Task: estimate the PBEsol on HSE06 geometries result for a lithium atom occupying a magnesium lattice site complexed with a lithium atom occupying a magnesium lattice site in cubic magnesia in #225 (charge 0, spin 1, about D2h symmetry, nucleus: Mg with 6 O at 2.04 to 2.12 Å, 2.1 Å from the atom with the most spin, mean of 4 alike) (remark: HSE06, which gave the structure, may spread the hole too far; not a gapped ground state in this method; the isotropic part lacks core polarization).
Answer: isotropic HFCC of magnesium-25 1.23 MHz and axial component b of the ²⁵Mg hyperfine tensor (A∥ = A_iso + 2b) -0.18 MHz

Task: estimate the HSE06 result for a magnesium atom occupying a silicon lattice site complexed with an oxygen interstitial defect in beta-silicon nitride (charge -1, spin 1/2, about Cs symmetry, nucleus: Mg with 4 N at 1.91 to 2.22 Å and 1 O at 2.25 Å, part of the defect, 2.25 Å from the atom with the most spin) (remark: the isotropic part lacks core polarization).
Answer: isotropic HFCC of magnesium-25 2.33 MHz and axial component b of the ²⁵Mg hyperfine tensor (A∥ = A_iso + 2b) -0.17 MHz

Q: What does HSE06 give for beryllium on a lattice site complexed with magnesium on a lattice site in diamond (carbon) (charge 0, spin 1, about C3v symmetry, nucleus: Mg with 1 Be at 1.90 Å and 6 C at 2.00 to 2.18 Å, part of the defect, 2.0 Å from the atom with the most spin) (remark: the isotropic part lacks core polarization)?
A: The isotropic HFCC of magnesium-25 is 12.7 MHz and the axial component b of the ²⁵Mg hyperfine tensor (A∥ = A_iso + 2b) is 1.61 MHz.

Q: What does HSE06 give for Mg on Si's site next to Ti on Si's site in 4H-SiC in P63mc (4H polytype, charge 0, spin 1, on the quasi-cubic site of Si and the quasi-cubic site of Si, about C1 symmetry, nucleus: Mg with 4 C at 2.04 to 2.14 Å, part of the defect, 2.14 Å from the atom with the most spin) (remark: the ground state is unsure; the isotropic part lacks core polarization)?
A: The isotropic HFCC of magnesium-25 is 8.67 MHz and the axial component b of the ²⁵Mg hyperfine tensor (A∥ = A_iso + 2b) is 1.84 MHz.

Q: What does HSE06 give for a magnesium atom occupying an aluminum lattice site complexed with a magnesium atom occupying an aluminum lattice site in theta-aluminium oxide (charge 0, spin 1, on the Al site with 6 O at a mean 1.93 Å and the Al site with 6 O at a mean 1.93 Å, about Ci symmetry, nucleus: Mg with 6 O at 1.96 to 2.13 Å, part of the defect, 2.13 Å from the atom with the most spin, mean of 2 alike) (remark: the isotropic part lacks core polarization)?
A: The isotropic HFCC of magnesium-25 is 0.97 MHz and the axial component b of the ²⁵Mg hyperfine tensor (A∥ = A_iso + 2b) is -0.16 MHz.

Q: What does r2SCAN on HSE06 geometries give for a magnesium atom occupying an aluminum lattice site complexed with a zirconium atom occupying an aluminum lattice site in wurtzite aluminum nitride (charge +1, spin 1/2, about Cs symmetry, nucleus: Mg with 4 N at 1.99 to 2.18 Å, part of the defect, 2.18 Å from the atom with the most spin) (remark: the isotropic part lacks core polarization)?
A: The isotropic HFCC of magnesium-25 is 6.25 MHz and the axial component b of the ²⁵Mg hyperfine tensor (A∥ = A_iso + 2b) is -1.91 MHz.

Task: estimate the HSE06 result for a magnesium atom occupying a hafnium lattice site complexed with a tantalum atom occupying a hafnium lattice site in ferroelectric orthorhombic hafnium dioxide (charge -2, spin 1/2, about C1 symmetry, nucleus: Mg with 6 O at 2.12 to 2.30 Å, part of the defect, 3.65 Å from the atom with the most spin) (remark: the electron may be partly the host's own; the isotropic part lacks core polarization).
Answer: isotropic HFCC of magnesium-25 -0.23 MHz and axial component b of the ²⁵Mg hyperfine tensor (A∥ = A_iso + 2b) -0.09 MHz